compound  space group  system  method  calculated band gap E_g [eV]
AgAsF4  P4/mmm  -  vdW-DF-C09  1.41
C16H12Te2  P21/c  -  LDA  1.14
chromium gallium fluoride (CrGaF6)  R-3  -  HSE06  5.27
Li3TaNb2Co3Al3  P1  -  HSE06  0.58
Zn4MnSe4Te  I-4  on the lattice of Cd4MnSe4Te  HSE06  1.48
B3N2As  R32  -  rSCAN  1.35
silver platinum boride (AgPtB)  P-3m1  -3% uniaxial strain along [11-20], other dimensions held  PBEsol  0.00
PbSrPBr  R3m  +0.5% uniaxial strain along [1-100]  r²SCAN+rVV10  1.68
Zr3O  P6322  +3% biaxial strain in the (11-20) plane  HSE06  0.00
Nb2MoWPt2Al10  Fmm2  at 2.5 GPa  PBEsol  0.00
C11H12FIN4O3  P1  at 0.5 GPa  HSE06+D3(BJ)  3.84
intermetallic TaRuW2Mo2  I4/mmm  -  HSEsol  0.00